DFT results

| formula | symmetry | theory | avg. Im ε$_{inter}$ for λ from 800 to 2500 nm |
|---|---|---|---|
| PdGeTe | Pca2$_{1}$, orthorhombic | DFT-r2SCAN | 28 |
| Pt$_{2}$RuNb | P4/mmm, tetragonal | DFT-r2SCAN | 41 |
| Cu$_{2}$Pd$_{5}$Te | I4/mmm, tetragonal | DFT-r2SCAN | 55 |
| Zn$_{3}$La$_{4}$ | R$\bar{3}$m, rhombohedral | DFT-r2SCAN | 34 |
| GaRh$_{4}$Mg$_{2}$Ge | P4/mmm, tetragonal | DFT-r2SCAN | 20 |
| MgSr$_{2}$GeN | P4/mmm, tetragonal | DFT-r2SCAN | 7.1 |
| Au$_{9}$Mg$_{3}$Ca$_{2}$ | C222, orthorhombic | DFT-r2SCAN | 35 |
| Tm$_{5}$Sb$_{3}$ | Pnma, orthorhombic | r2SCAN+rVV10 | 27 |
| Sc$_{5}$CBi$_{2}$Sb | P4/mmm, tetragonal | DFT-r2SCAN | 18 |
| CaWB3 | P21/m | DFT-r2SCAN | 28 |
| Ba2RhPd | P21/m | DFT-r2SCAN | 8.8 |
| Ga$_{2}$ZnMgCa$_{4}$ | R$\bar{3}$m, rhombohedral | DFT-r2SCAN | 32 |